Calculations on LiCuH2 (space group P4/mmm) with r²SCAN+D3(BJ) yield a mean density of states in a window of roughly ±0.2 eV centred on E_F of 0.050 states/eV per atom. With MS2, we obtain for Ag3Al4 (space group Amm2) a mean density of states in a window of roughly ±0.2 eV centred on E_F of 0.300 states/eV per atom. Calculations on CoPtNi6 (space group Pmm2) with DFT (LDA) yield a mean density of states in a window of roughly ±0.2 eV centred on E_F of 1.544 states/eV per atom, a spin polarization around the Fermi energy of -73.35 % and a largest single-site spin moment (m_max) of 1.785 μB. Calculations on Sr2FeNbO6 (space group P4/mmm) (+4.5% equibiaxial strain in (110), other strain components zero) with DFT-PBEsol yield a mean density of states in a window of roughly ±0.2 eV centred on E_F of 0.238 states/eV per atom, a spin polarization around the Fermi energy of -47.89 %, a largest single-site spin moment (m_max) of 3.402 μB, a strain energy per atom of 43.98 meV/atom and a mean biaxial stress (tension positive) of 11.84 GPa. Calculations on TaNb2Se6 (space group C2/m) with PBE+D3(BJ) yield a mean density of states in a window of roughly ±0.2 eV centred on E_F of 0.443 states/eV per atom. With DFT-PBE, we obtain for a sheet of V2Se3S a mean density of states in a window of roughly ±0.2 eV centred on E_F of 0.473 states/eV per atom, a spin polarization around the Fermi energy of -12.29 % and a largest single-site spin moment (m_max) of 0.808 μB. Calculations on SrBaRu2O6 (space group Fm-3m) (at 4 GPa) with DFT-PBEsol yield a mean density of states in a window of roughly ±0.2 eV centred on E_F of 0.599 states/eV per atom, a spin polarization around the Fermi energy of 10.15 % and a largest single-site spin moment (m_max) of 0.879 μB. With DFT (LDA), we obtain for CuZr (space group Cm) a mean density of states in a window of roughly ±0.2 eV centred on E_F of 1.004 states/eV per atom.